Simulation summary

According to r2SCAN meta-GGA, SiOS (P212121) has a ρ of 2.37 g/cm3, an energy relative to competing phases of 89 meV atom⁻¹ and an E_coh of 5.29 eV/atom.

According to r2SCAN meta-GGA, Ti4H3 (P42/mmc) has a ρ of 4.16 g/cm3, an E_coh of 4.00 eV/atom and a density of states at the Fermi energy of 0.56 per eV per atom.

According to r²SCAN+rVV10, orthorhombic lanthanum rhodium oxide has a ρ of 7.75 g/cm3, an energy relative to competing phases of -76 meV atom⁻¹ and an E_coh of 6.17 eV/atom. Experimentally, it has a density of 7.866 g/cm³ (perovskite, from unit-cell volume).

According to GGA-PBE, MgAgAs-type ScAuSn has a ρ of 8.67 g/cm3, an energy relative to competing phases of -121 meV atom⁻¹ and an E_coh of 4.22 eV/atom.